First-principles data

Mg2ZnWN4 (space group Pmn21, #31) by DFT (PBEsol) -> mass density 5.84 g/cm³
ZrHg6Zn (space group Fm-3m, #225) by r2SCAN meta-GGA -> mass density 12.95 g/cm³, energy relative to competing phases 145 meV/atom, E_coh 1.20 eV/atom, DOS(EF) 0.62 per eV per atom
LiGdS2 (space group R-3m, #166) by r2SCAN meta-GGA -> mass density 4.53 g/cm³, energy relative to competing phases -32 meV/atom, E_coh 4.95 eV/atom
NaSnP (space group P63mc) by rev-vdW-DF2 -> mass density 3.74 g/cm³
LiCdGaF6 (space group P-31c, #163) by r2SCAN meta-GGA -> mass density 4.75 g/cm³, energy relative to competing phases -15 meV/atom, E_coh 4.05 eV/atom
BaMgGeS4 (space group I-4, #82) by r2SCAN meta-GGA -> mass density 3.24 g/cm³, energy relative to competing phases 42 meV/atom, E_coh 4.18 eV/atom
NbHS2 (space group R3m, #160) by rev-vdW-DF2 -> mass density 4.37 g/cm³, energy relative to competing phases -20 meV/atom
LaPtPb (space group P-62m, #189) by r2SCAN meta-GGA -> mass density 12.00 g/cm³, energy relative to competing phases -47 meV/atom, E_coh 5.15 eV/atom, DOS(EF) 0.39 per eV per atom
YRhBi (space group F-43m, #216) by r2SCAN+rVV10 -> mass density 9.25 g/cm³, energy relative to competing phases 14 meV/atom, E_coh 5.08 eV/atom, DOS(EF) 0.94 per eV per atom
monoclinic AlNbO4 (space group C2/m) by optB86b-vdW -> mass density 4.28 g/cm³, energy relative to competing phases -14 meV/atom
Hg2SCN (space group P-1, #2) by r2SCAN+D4 -> mass density 7.01 g/cm³, energy relative to competing phases 326 meV/atom
SrScS2 (space group R-3m) by r2SCAN meta-GGA -> mass density 3.75 g/cm³, energy relative to competing phases 89 meV/atom, E_coh 5.14 eV/atom, DOS(EF) 0.45 per eV per atom
ThPtSn (space group Pnma, #62) by r2SCAN meta-GGA -> mass density 12.90 g/cm³, energy relative to competing phases 135 meV/atom, E_coh 5.98 eV/atom, DOS(EF) 0.36 per eV per atom
MnP-type vanadium arsenide (space group Pnma, #62), NM calculation by r2SCAN meta-GGA -> mass density 6.90 g/cm³, E_coh 4.34 eV/atom, DOS(EF) 0.407 per eV per atom [experiment: VAs (Pnma): density 6.28 g/cm³]
Th2BeAlSi2 (space group P-6m2, #187) by r2SCAN meta-GGA -> mass density 7.51 g/cm³, energy relative to competing phases 43 meV/atom, E_coh 5.37 eV/atom, DOS(EF) 0.75 per eV per atom
BaPtGe3 (space group I4mm) by r2SCAN meta-GGA -> mass density 8.44 g/cm³, energy relative to competing phases -63 meV/atom, E_coh 4.55 eV/atom, DOS(EF) 0.31 per eV per atom
TlAgBe2Te4 (space group I-4, #82) by r2SCAN meta-GGA -> mass density 6.21 g/cm³, energy relative to competing phases 42 meV/atom, E_coh 2.99 eV/atom
SrGeS2 (space group P21/m, #11) by r2SCAN meta-GGA -> mass density 3.19 g/cm³, energy relative to competing phases 40 meV/atom
SeBr2Cl2 (space group I-42m) by r2SCAN+rVV10 -> mass density 3.59 g/cm³, energy relative to competing phases 6 meV/atom, E_coh 1.99 eV/atom
Zr3Tc2OsSn3 (space group P-62m, #189) by r2SCAN meta-GGA -> mass density 9.78 g/cm³, E_coh 5.60 eV/atom, DOS(EF) 0.638 per eV per atom
CaPdCu2Be2 (space group Cmmm, #65) by r2SCAN meta-GGA -> mass density 5.80 g/cm³, E_coh 3.87 eV/atom, DOS(EF) 0.354 per eV per atom
CsRh2P2 (space group I4/mmm, #139) by r2SCAN meta-GGA -> mass density 5.96 g/cm³, energy relative to competing phases -115 meV/atom, E_coh 4.54 eV/atom, DOS(EF) 0.27 per eV per atom
SrMg6P2 (space group P4/mmm, #123) by r2SCAN meta-GGA -> mass density 2.43 g/cm³, E_coh 2.53 eV/atom, DOS(EF) 0.328 per eV per atom
RbTlSe (space group Pnma, #62) by r2SCAN+rVV10 -> mass density 5.85 g/cm³, energy relative to competing phases -32 meV/atom, E_coh 2.85 eV/atom
TlNi2Se3 (space group R-3m, #166) by r2SCAN+rVV10 -> mass density 7.41 g/cm³, energy relative to competing phases 9 meV/atom, E_coh 3.78 eV/atom
Pr3Ta2N6 (space group I4/mmm, #139) by r2SCAN meta-GGA -> mass density 8.81 g/cm³, energy relative to competing phases -95 meV/atom, DOS(EF) 0.15 per eV per atom
NaLi(BF4)2 (space group I-4m2, #119) by r2SCAN meta-GGA -> mass density 2.67 g/cm³, E_coh 4.99 eV/atom
NiSe6I2 (space group P-1, #2) by r2SCAN+rVV10 -> mass density 5.23 g/cm³, energy relative to competing phases 47 meV/atom, E_coh 2.74 eV/atom
ZrCu2Be2 (space group I4/mmm, #139) by r2SCAN meta-GGA -> mass density 6.28 g/cm³, energy relative to competing phases 92 meV/atom, E_coh 4.37 eV/atom, DOS(EF) 0.62 per eV per atom
YSbP4 (space group P21/m, #11) by r2SCAN meta-GGA -> mass density 4.10 g/cm³, E_coh 3.91 eV/atom
CsSnIBr2 (space group P4/mbm) by r2SCAN+rVV10 -> mass density 4.47 g/cm³, energy relative to competing phases 7 meV/atom, E_coh 2.99 eV/atom
NaPtSb (space group F-43m, #216) by DFT (PBEsol) -> mass density 8.76 g/cm³, DOS(EF) 0.54 per eV per atom